{"formula": "aqueous cleavage of the Si-H bond of SiH3-H by F⁻ with NH4⁺", "case": "3 extra explicit H2O, [preassociated etchant] = 1 M, associative mechanism", "xc": "PBE0-D3(BJ)/SMD//B3LYP-D4", "remark": "this method missed its lab check", "Gibbs free energy barrier at 25 °C (largest rise from the reactants or any preceding minimum) [kJ/mol]": 80.8, "log10 of the per-bond transition state theory rate in s⁻¹ at 25 °C with 1 M preformed etchant complex": -1.4}
{"formula": "transition state on the gas-phase abstraction pathway from Nb(CH3)3Cl2 + H to Nb(CH2)(CH3)2Cl2 + H2", "case": "on the doublet surface", "xc": "ωB97X-D3(BJ)", "magnitude of the imaginary wavenumber [cm-1]": 1349, "Hirshfeld charge of the first reactant fragment [e]": -0.01, "integrated spin density on the atoms of reactant 1": 0.56}
{"formula": "Ru(0001)-p(2×2)-O (θ = 1/4, hcp sites)", "case": "F atom (in F5W; bonded to W; F-W 1.83 Å; one of 2 alike) of the adsorbed product of the step WF6 → WF5* + F*, coverage 0.99 × 10¹⁴ cm⁻²", "xc": "r2SCAN ΔSCF on r2SCAN+rVV10 geometries", "remark": "not checked against measurements; the product may have lower forms", "F 1s BE shift (after adding the work function of the surface without adsorbates, reference: F attached to W in WF6 vapor) [eV]": -3.31, "F 1s BE shift, initial-state part (adsorbate-free surface WF added, reference: F bonded to W in gas-phase WF6) [eV]": -0.63, "F 1s BE shift due to final-state effects, referenced to F bound to W in WF6 vapor (WF of the adsorbate-free surface added to the BE) [eV]": -2.68}
{"formula": "oxygen vacancy near the a-SiO2/β-Ga2O3(010) interface", "case": "distance to interface 1 = 0.4 Å, in a-SiO2, nearest neighbors 2 × Ga, 1 × Si", "xc": "hybrid DFT (HSE06)", "remark": "one site in one model; not converged with the cell's size; this method missed its lab check", "effective correlation energy U for defect charge q = +1 [eV]": -1.32}
{"formula": "a 6-atom Sb cluster on monolayer 1T-HfS2", "case": "unreacted with the surface", "xc": "r2SCAN+rVV10", "remark": "this method missed its lab check; the flat form isn't level", "energy change on going from the flat-lying to the heaped or upright form [eV]": -1.90}
{"formula": "gas-phase protolysis Pt(CH3)2(cod) + (CH3)3CNH2 → Pt((CH3)3CNH)(CH3)(cod) + CH4", "case": "cod: 1,5-cyclooctadiene", "xc": "PBE0-D3(BJ)//ωB97X-D3(BJ)", "remark": "the same calculation in ωB97M-V missed its lab check on transition metals' reaction enthalpies", "298 K reaction enthalpy [kJ/mol]": -3.3}
{"formula": "Y2O3", "sg": "Ia-3", "case": "bixbyite-type structure, in shear on (011) along [100], other stresses relaxed", "xc": "DFT (r2SCAN)", "remark": "this method missed its lab check; earlier instabilities weren't tested", "ideal shear strength (first maximum of the true stress) [GPa]": 14.1}
{"formula": "gas-phase formation of Sc(OOH)Br2 and HBr from ScBr3 and H2O2 by protonolysis", "xc": "ωB97X-D3(BJ)", "newly formed Sc–O bond distance in product 1 [Å]": 1.94, "Sc–O Mayer bond order in the first product (new bond)": 1.24, "net atomic charge of Sc in the first product by Hirshfeld partitioning [e]": 0.61, "interatomic distance R(H-Br) of the newly created bond in the second product [Å]": 1.42, "Mayer bond order between the newly bonded H and Br atoms in the second product": 0.99}
{"formula": "product complex for the gas-phase protonolysis reaction Rh(NH2)2F4 + NH3 → Rh(NH2)3F3 + HF", "case": "quartet state", "xc": "PW6B95-D3(BJ)//ωB97X-D3(BJ)", "remark": "not checked against measurements", "H − H(separated reactants) at 298 K [kJ/mol]": -90.7}
{"formula": "MoP(PF3) on Mo/N-terminated β-Mo2N(001)", "xc": "optB88-vdW//rev-vdW-DF2", "remark": "the same calculation in rev-vdW-DF2 missed its lab check", "ΔE_form (ref. Mo(s), HF(g), PH3(g), H2(g)) [eV]": -3.92}
{"formula": "gaseous TeO(OH)", "case": "name: hydroxooxotellurium", "xc": "G0W0@ωB97X-D3(BJ)//ωB97X-D3(BJ)", "remark": "not checked against measurements", "IE of occupied level 7, numbered from the top with degenerate levels merged [eV]": 12.6, "IE of occupied level 8, numbered from the top with degenerate levels merged [eV]": 13.0, "IE of occupied level 9, numbered from the top with degenerate levels merged [eV]": 13.8, "IE of occupied level 10, numbered from the top with degenerate levels merged [eV]": 14.0, "IE of occupied level 11, numbered from the top with degenerate levels merged [eV]": 16.5, "IE of occupied level 12, numbered from the top with degenerate levels merged [eV]": 19.8}
{"formula": "wurtzite AlN", "sg": "P63mc", "case": "Y on Al's site next to Zr on Al's site, charge -1, spin 1, about Cs symmetry, nucleus: Al with 4 N at 1.83 to 1.90 Å, 3.2 Å from the atom with the most spin, mean of 2 alike", "xc": "hybrid DFT (HSE06)", "remark": "sensitive to the k-mesh; the isotropic part lacks core polarization", "aluminum-27 A-tensor principal value closest to zero [MHz]": 12.1, "principal ²⁷Al hyperfine coupling of second-largest magnitude [MHz]": 12.8, "largest-magnitude principal value of the ²⁷Al hyperfine tensor [MHz]": 15.0}
{"formula": "rutile SnO2", "sg": "P42/mnm", "case": "Rh on Sn's site, in its lowest form at each charge", "xc": "DD-r2SCAN", "remark": "not checked against measurements", "(0/1−) thermodynamic transition level above the valence band edge [eV]": 2.75, "pressure derivative of the (0/-1) level position above the valence-band maximum [meV/GPa]": 19, "pressure coefficient of the energy separation from the (0/-1) level up to the CBM [meV/GPa]": 35}
{"formula": "rupture of the Si–N bond of Si(NH2)2(OH)-N(SiH3)2 (a molecular model of silicon nitride) by the OH⁻ anion together with the N(CH3)4⁺ cation in water", "case": "3 extra explicit H2O, [preassociated etchant] = 1 M, associative mechanism", "xc": "ωB97M-V/SMD//B3LYP-D4", "remark": "this method missed its lab check", "ΔG_RC relative to isolated reactants (T = 25 °C) [kJ/mol]": -7.9, "G_rel of the Si–O bond-forming, H-transfer transition state TS1 (25 °C, zero at separated reactants) [kJ/mol]": 48.6, "free energy ΔG of the reaction intermediate referenced to infinitely separated reactants (adduct, 25 °C) [kJ/mol]": 19.2, "Gibbs free energy of TS2 (Si–N bond cleavage with H transfer) relative to the separated reactants at 25 °C [kJ/mol]": 49.3, "Gibbs free energy change from the separated reactants to the product complex at 25 °C [kJ/mol]": -28.9}
{"formula": "reaction Ru(dmbd)* → Ru(CH3C(CH)C(CH2)CH3)* + H* on Ru/Si-terminated CsCl-type RuSi(110) precovered with 14.4 Si per nm²", "case": "0.97 nm² cell, dmbd: 2,3-dimethylbutadiene", "xc": "rev-vdW-DF2", "remark": "this method missed its lab check on clean surfaces' barriers; the barrier may be too high, as the path starts above the reactants' lowest state; the surface itself rearranges; the layer rearranges into a higher form than its reference, and a lower one may exist; the barrier may be too low, as DFT didn't follow the whole path; it binds differently on the clean surface", "ΔE_TS relative to the clean surface (gas-phase reference for both) [eV]": -0.35}
{"formula": "pre-reaction complex of the gas-phase protolysis Nb(OH)F4 + H2O → Nb(OH)2F3 + HF", "case": "spin singlet", "xc": "ωB97X-D3(BJ)", "length of the Nb–F bond that is cleaved in the reaction [Å]": 1.88, "Mayer bond index of the Nb-F bond that the reaction cleaves": 0.89, "length of the H–O bond that is cleaved in the reaction [Å]": 0.97, "Mayer bond index of the H-O bond that the reaction cleaves": 0.95, "r_Nb–O (bond formed during the reaction) [Å]": 2.31, "Mayer bond order for the niobium–oxygen bond established in the course of the reaction": 0.33}
{"formula": "amorphous In-Zn oxide (In:Zn = 1:1)", "case": "Zn atom (bonded to 4 O at 1.92 to 2.02 Å) (the lower in coupling of 2 such), defect-free, quenched sample 7", "xc": "LAK on r2SCAN geometries", "remark": "such values missed their lab check; a learned potential made the glass", "C_Q (e²qQ/h) of ⁶⁷Zn [MHz]": 17.2}
{"formula": "hafnon (hafnium(IV) silicate)", "case": "nearest-neighbor F_O–Y_Hf pair, defect charge of 0", "xc": "DFT (r2SCAN)", "remark": "such values missed their lab check, which had only other elements", "initial-state Hf 4f BE shift vs. pristine bulk (one atom, 3.0 Å from defect center) [eV]": 0.25}
{"formula": "OH on S's site in free-standing monolayer GeS (puckered)", "xc": "rev-vdW-DF2", "favored charge state with the Fermi energy at the gap centre [e]": 0.00}
{"formula": "fluorinated monoclinic ZrO2(-111), with 18.0 F per nm²", "case": "ligand transfer F* + AlCl2(CH3) → Cl* + AlFCl(CH3), which hands Cl to a top Zr atom (originally bonded to 5 F and 3 O), 1.33 nm² cell", "xc": "HSE06-D3(BJ)//r2SCAN+rVV10", "remark": "r2SCAN+rVV10 missed its lab check on barriers; a higher saddle may lie on the way; a more strongly bound state lies off this path; the barrier may be largely the molecule's release from another site; the starting site has a lower form; the surface is metastable, as it has a lower form", "highest overall barrier between any state and a later state, with the desorption step counted [eV]": 1.69}
{"formula": "Al(Me-amd)(CH3) adsorbed on Al/Cu-terminated η2-CuAl(001) (axes b < c < a)", "case": "Me-amd: N,N'-dimethylacetamidinate", "xc": "rev-vdW-DF2", "remark": "this method missed its lab check", "ΔE_form (ref. Al(s), CH4(g), NH3(g), H2(g)) [eV]": 1.92}
{"formula": "first transition state in the aqueous oxidation of the Ge-Ge bond of GeH(OH)2-GeH3 (a cluster model of germanium) by H2O2 with HF", "case": "3 further explicit waters, etchant at 1 mol/L, its parts already together, multistep oxidation; at this point: Ge-O forms and H transfer", "xc": "B3LYP-D4/C-PCM", "r(Ge–Ge_leaving) [Å]": 2.433, "magnitude of the imaginary wavenumber [cm-1]": 113, "forming Ge–O bond distance [Å]": 2.520, "∠(forming bond, bond to LG) [deg]": 75}
{"formula": "a-In–Ga–Zn–O with cation ratio In:Ga:Zn = 1:4:1", "case": "Ga atom (bonded to 6 O; to 5 O without the defect; 2.53 Å from the defect) at an O vacancy holding two H (charge +2; as one H on metal and a hydroxyl; the missing O was bonded to 1 In, 1 Ga and 2 Zn; nearest metals Zn at 1.9 Å, Zn at 2.0 Å, Ga at 2.2 Å, In at 2.4 Å and Ga at 3.5 Å)", "xc": "LAK on r2SCAN geometries", "remark": "such values missed their lab check; a learned potential made the glass; the structure isn't a minimum in HSE06", "nuclear quadrupole coupling constant C_Q of ⁷¹Ga [MHz]": -40.4}
{"formula": "bare InN(10-10)", "case": "neutral Sc atom on In's site, A = 1.61 nm² per surface cell", "xc": "HSE06-D3(BJ)//r2SCAN+rVV10", "remark": "r2SCAN+rVV10 missed its lab check", "segregation energy, 6th atomic layer → first (top) atomic layer (negative = favourable) [eV]": 0.11, "segregation energy from the 6th to the 2nd atomic layer, negative if favorable [eV]": -0.14, "segregation energy from the sixth atomic layer to the third atomic layer, negative if favourable [eV]": 0.06, "segregation energy from the sixth to the fourth atomic layer, negative if favourable [eV]": 0.01}
{"formula": "alpha-beryllium monoxide", "case": "B_Be, M_tot = 1 μ_B at q = -2, M_tot = 0 μ_B at q = -3, metastable state at q = -3", "xc": "DFT (r2SCAN)", "remark": "it has rearranged away from the named sites; one charge is never the lowest (negative U); such barriers missed their lab check, and real ones can be far lower", "ΔE_b for electron capture, q = -2 (classical, from potential energy curves along the configuration coordinate) [eV]": 0.14, "Marcus barrier height for electron trapping at the defect with charge -2 [eV]": 0.12}
{"formula": "a-In–Ga–Zn–O with cation ratio In:Ga:Zn = 1:3:2", "case": "O atom (bonded to 2 In and 1 Ga; 3.01 Å from the defect) at interstitial H (charge -1; as H on metal; nearest metals Zn at 1.8 Å, In at 2.0 Å, Zn at 2.0 Å, Ga at 3.1 Å and Zn at 3.6 Å)", "xc": "HSE06 on r2SCAN geometries", "remark": "such values missed their lab check; a learned potential made the glass; usually not the lowest form at this charge; includes a lasting rearrangement of the glass", "C_Q(¹⁷O) [MHz]": 5.19}
{"formula": "O vacancy near the interface of amorphous Al2O3 on cubic bixbyite In2O3(001)", "case": "0.1 Å into the bixbyite In2O3 from interface 2, at a site bonded to 1 Al + 2 In", "xc": "HISS", "remark": "one site in one model; the same calculation in HSE06 missed its lab check", "+2/0 thermodynamic transition level with respect to the VBM of bixbyite In2O3 [eV]": 3.29}
{"formula": "additional N atom in a-Ti35Al15N50", "case": "in one cell, at the most stable site, with nearby atoms Al 1.98, Al 2.01, Ti 2.13, Ti 2.38, Ti 2.46, Ti 2.69, Ti 2.70 Å away, without zero-point energy", "xc": "DFT (r2SCAN)", "remark": "not checked against measurements; a learned potential made the glass", "energy change per atom on dissolving from N2 gas into the most stable site [eV]": -2.17}
{"formula": "baddeleyite-type hafnium(IV) oxide", "case": "nearest-neighbor N_O–Cu_i pair, charge +1, spin 1/2, on the O site with 3 Hf at a mean 2.08 Å, about C1 symmetry, nucleus: Hf with 7 O at 2.04 to 2.23 Å and 1 Cu at 2.54 Å, 2.54 Å from the atom with the most spin", "xc": "DD-PBE0 on HSE06 geometries", "site spin magnetisation (Voronoi-cell integration) [electrons]": -0.005}
{"formula": "hydroxylated wurtzite ZnO(10-10) bearing terminal OH, bridging OH and H2O at 3.0, 3.0 and 3.0 per nm² respectively", "case": "surface O atom (bonded to H and Zn, and to Mg of the adsorbate; accepting an H bond from O; 0.1 Å below the adsorbate-free surface's top heavy atom) beside the adsorbed product of the step O-H* + MgCp2 → O-Mg(C5H5)* + CpH, coverage 0.75 × 10¹⁴ cm⁻²", "xc": "HSE06 ΔSCF on r2SCAN+rVV10 geometries", "remark": "its lab check passed, but had no case like this; the product may have lower forms", "O 1s binding energy (referenced to the vacuum level of the adsorbate-free surface, calibrated to one measured line) [eV]": 536.39, "O 1s BE shift from the substrate signal [eV]": 1.44}
{"formula": "α-aluminum(III) oxide", "sg": "R-3c, rhombohedral", "case": "Mo_i, charge +1, spin 1/2, about Ci symmetry, nucleus: Mo with 6 O at 2.12 to 2.14 Å and 2 Al at 2.26 Å, part of the defect and with the most spin", "xc": "r2SCAN on HSE06 geometries", "remark": "transition-metal guests' couplings missed their lab check; the orbital term is left out, and may be large", "isotropic ⁹⁵Mo hyperfine coupling a [MHz]": 107, "molybdenum-95 axial hyperfine coupling b (A∥ = a + 2b) [MHz]": -20.4}
{"formula": "cubic tantalum(IV) carbide", "sg": "Fm-3m, cubic", "case": "Y_Ta", "xc": "DFT (r2SCAN)", "remark": "not checked against measurements", "heat of solution of yttrium (references: bulk Y and bulk Ta) [eV]": 0.50}